With HSE06 on r2SCAN geometries, we obtain for an O atom (bonded to 3 In and 1 Zn; 2.32 Å from the defect) at an O vacancy (charge 0; the missing O was bonded to 3 In; nearest metals In at 2.3 Å, In at 2.3 Å, In at 2.4 Å, In at 2.8 Å and In at 3.2 Å) in amorphous In-Zn oxide (In:Zn = 5:1) (remark: such values missed their lab check; a learned potential made the glass; the sign means little, as η is near 1) a C_Q(¹⁷O) of -3.22 MHz. Calculations on an In atom (with a share of the trapped electrons; neighbours O at 2.10, 2.14, 2.21 and 2.22 Å; nearest metal Zn at 3.10 Å; 1.92 Å from the defect) at an O vacancy (charge 0; the missing O was bonded to 3 In; nearest metals In at 1.9 Å, In at 1.9 Å, In at 2.3 Å, Zn at 3.5 Å and Zn at 3.5 Å) in amorphous In-Ga-Zn-O (In:Ga:Zn = 3:1:2) with DFT-r2SCAN (remark: a learned potential made the glass) yield a sphere-projected s population difference for the same atom (defective minus defect-free) of 0.07. Calculations on the gas-phase dissociative ionization e⁻ + Nb(O)HEt2 → Nb(O)Et2 + H⁺ + 2 e⁻ with PBE0-D3(BJ)//ωB97X-D3(BJ) (remark: not checked against measurements) yield a thermochemical threshold E_th(0 K) of 16.55 eV. Calculations on a C–Ca defect pair (C_O–Ca_Hf) in monoclinic hafnium dioxide (charge -1, spin 1/2, on the O site with 3 Hf at a mean 2.08 Å, about C1 symmetry) with DFT-HSE06 yield a summed spin population Σρ(C) of 0.72 electrons, a summed spin population Σρ(Ca) of 0.00 electrons, a summed spin population Σρ(Hf) of 0.07 electrons and a summed spin population Σρ(O) of 0.21 electrons.